DFT results

According to HSE06, 3R-CuRhO₂ (temperature: 300) has a lattice thermal conductivity in its best direction at 300 K by the Boltzmann equation in HSE06 of 117.88 W/(m K), a mean lattice thermal conductivity with one isotope of each element at 300 K by the Boltzmann equation in HSE06 of 116.40 W/(m K), a share of the heat-carrying phonons' scattering that is by four-phonon collisions at 300 K by the Boltzmann equation in HSE06 of 12.5 %, a free path beyond which half of the heat is carried at 300 K by the Boltzmann equation in HSE06 of 150.2 nm, a lattice thermal conductivity along a at 300 K by the Boltzmann equation in HSE06 of 117.88 W/(m K) and a lattice thermal conductivity along b at 300 K by the Boltzmann equation in HSE06 of 117.88 W/(m K).
At the HSE06 level, LaN (lanthanum nitride) in R3m, No. 160 shows a calculated band gap of 1.66 eV.
According to a fit to the RPA's screening (on r2SCAN's bands), ordered HgGa₂Ge₀.₅Si₀.₅P₄ in Pm, No. 6 has an inverse range of the screening of 1.24 Å⁻¹.
According to r2SCAN+rVV10, Er11Ga2Si10 in Immm has a shear modulus of 72 GPa and a Young's modulus of 174 GPa.
At the r2SCAN+rVV10 level, the (211) surface plane of chalcopyrite MgSnP₂ shows a surface energy of 0.99 J/m².
According to HSE06, chalcopyrite magnesium germanium arsenide (temperature: 300) has a lattice thermal conductivity along c at 300 K by the Boltzmann equation in HSE06 of 17.15 W/(m K).
At the r2SCAN+rVV10 level, K2BaMo2O8 in R3m shows a volume of 16.5 Å³ per atom.
At the r2SCAN+D4 level, Si₂Te₃ (silicon telluride) in P-31m, No. 162 shows a volume of 28.5 Å³ per atom.
In experiments on MgAl2O4 (spinel, Fd-3m), the formation enthalpy is -549.5 kcal/mol (298.15 K, activity-corrected Al-Mg melt equilibrium). According to r2SCANh, MgAl2O4 in Imma has an energy of formation of -3.24 eV per atom.
According to r2SCAN with independent particles and HSE06's gap, at 589 nm, As4 Br2 Cl4 F7 K3 O1 in P1, No. 1 (gap: HSE06, wavelength: 589, thickness: 500) has a refractive index at 589 nm, if that lies below the direct gap of 1.68 and a birefringence at 589 nm, if that lies below the direct gap of 0.347.
At the r2SCAN level, NbP in I41md shows a net moment of 0.00 μB per atom.
At the HSE06 level, CdP2 in I4122 shows a net moment of 0.00 μB per atom.